First-principles data

a-Si3N4 with 4.3 NH2/nm² and 4.3 NH/nm², reaction N-H* + Hf(NMe2)4 → N-Hf(NMe2)3* + HNMe2 (Hf(NMe2)4 = tetrakis(dimethylamido)hafnium) at a full inhibitor layer of 2,2,6,6-tetramethyl-3,5-heptanedione (enol) (bound by Hthd + NH2* → C11H19O2* + NH3; 1.7 per nm²), less one molecule per cell,, at a gas pressure of 10 Pa, in a 1.16 nm² simulation cell by transition-state theory on ωB97M-V//r2SCAN+rVV10 (remark: not checked against measurements; its edge-sharing tetrahedra may be unusually reactive; one patch of a glass that a learned potential made; the reference layer relaxed to a lower form; the slab has a lower form; with estimated vibrations) => log10 of the net rate per site in s⁻¹, ignoring competing reactions (150 °C) -6.6, log10 of the net rate per site in s⁻¹, ignoring competing reactions (250 °C) -6.8, log10 of the net rate per site in s⁻¹, ignoring competing reactions (350 °C) -7.0
gas-phase reaction ZrCp(OiPr)3 → ZrCp(OiPr)2 + OiPr by PBE0-D3(BJ) => Zr-O distance to the leaving ligand in the reactant 1.935 Å, total Wiberg-Mayer bond order to the leaving ligand 0.96, relaxed force constant of the bond that breaks 322 N/m, Bader charge on the leaving ligand in the reactant -0.65 e, electronic dissociation energy to unrelaxed fragments 484 kJ/mol